According to r²SCAN, triclinic Mg4Ti5TaO16 (P1) has a G-modulus of 66 GPa and an elastic modulus of 169 GPa.

According to r²SCAN, monoclinic Zr15VSi16 (Cm) has a G-modulus of 97 GPa and an elastic modulus of 238 GPa.

At the r2SCAN+U level, Sr7Cu8SnO16 (C2) shows a G-modulus of 47 GPa and an elastic modulus of 124 GPa.

According to r²SCAN, trigonal CaHf15Ti16Al16 (P-3m1) has a G-modulus of 75 GPa and an elastic modulus of 183 GPa.

According to r²SCAN, TeSeO4 (Ima2) has a G-modulus of 22 GPa and an elastic modulus of 56 GPa.

According to r²SCAN, trigonal Ti4Al2CN (P-3m1) has a G-modulus of 122 GPa and an elastic modulus of 291 GPa. Experimentally, Ti2AlC0.5N0.5 (alloy, MAX phase, hexagonal, P63/mmc) has a shear modulus of 123 GPa and a Young's modulus of 290 GPa.

According to r²SCAN, rhombohedral Sc4Pt3Ga (R-3m) has a G-modulus of 41 GPa and an elastic modulus of 111 GPa.

According to r²SCAN, Mn3Ni12Sb (P4/mmm) has a G-modulus of 92 GPa and an elastic modulus of 237 GPa.